Calculations on C8H24Ge4MnN2S10 [I-4, No. 82] with r²SCAN+rVV10 shifted to the HSE06 gap yield an onset of direct absorption at 1 per μm of 3.46 eV, a calculated onset above band gap of 0.07 eV, an onset of direct absorption at 10 per μm of 4.01 eV, a direct absorption at 589 nm of 0.00 per μm and an efficiency of an ideal solar cell 0.5 μm thick by direct absorption of 1.0 %.